| Crystal | Symmetry | Case | Theory | Remark | Result |
|---|---|---|---|---|---|
| c-BN | - | Co dopant on a B site (CoB), charge -1, spin 3/2, about Td symmetry, nucleus: B with 4 N at 1.50 to 1.58 Å, 2.59 Å from the atom with the most spin, mean of 12 alike | DD-PBE0 on HSE06 geometries | - | isotropic ¹¹B hyperfine coupling constant 0.34 MHz; ¹¹B anisotropic hyperfine constant b (A∥ = a + 2b) 1.22 MHz; nuclear quadrupole coupling constant of ¹¹B -0.62 MHz; local spin population from Voronoi analysis 0.008 electrons |
| 4H-CSi | P6<sub>3</sub>mc | Al-B pair (AlSi–BSi), 4H polytype, charge -1, spin 1/2, on the hexagonal site of Si and the quasi-cubic site of Si, about Cs symmetry, nucleus: B with 3 C at 1.60 to 1.66 Å, part of the defect, 2.5 Å from the atom with the most spin | DD-PBE0 on HSE06 geometries | - | isotropic ¹¹B hyperfine coupling constant -0.26 MHz; ¹¹B anisotropic hyperfine constant b (A∥ = a + 2b) 0.67 MHz; nuclear quadrupole coupling constant of ¹¹B 3.74 MHz; local spin population from Voronoi analysis 0.007 electrons |
| zircon-type HfO<sub>4</sub>Si | - | B-H pair (B<sub>Si</sub>–H<sub>i</sub>), charge -1, spin 1/2, about C1 symmetry, nucleus: B with 3 O at 1.44 to 1.48 Å, part of the defect and with the most spin | r²SCAN on HSE06 geometries | this charge is never the stable one; in a test radical the isotropic part was over 25% off the all-electron value | isotropic ¹¹B hyperfine coupling constant 246 MHz; ¹¹B anisotropic hyperfine constant b (A∥ = a + 2b) 29.4 MHz |
| AsGa | - | B-Ga pair (BGa–GaAs), charge +1, spin 1/2, about Cs symmetry, nucleus: B with 1 Ga at 2.09 Å and 3 As at 2.14 to 2.16 Å, part of the defect, 2.09 Å from the atom with the most spin | r²SCAN on HSE06 geometries | probably depends on the cell's size; in a test radical the isotropic part was over 25% off the all-electron value | isotropic ¹¹B hyperfine coupling constant -9.66 MHz; ¹¹B anisotropic hyperfine constant b (A∥ = a + 2b) -0.33 MHz |